Ag2ScTe3 (C2/m)
functional: r2SCAN+rVV10
volume: 27.4 Å³ per atom